First-principles data

r2SCAN ΔSCF on r2SCAN+rVV10 geometries predicts that a surface O atom (bonded to O and 4 La; 2.1 Å below the adsorbate-free surface's top heavy atom) beside reacted SF6 (split into F4S (on La) and 2 × F (on La)) on bare hexagonal La2O3(0001) (coverage 0.83 per nm²) (remark: its lab check passed, but had no case like this; the substrate's O line converged slowly; other products may be lower) has an O 1s XPS shift due to initial-state effects, measured from the substrate's own peak of 2.68 eV.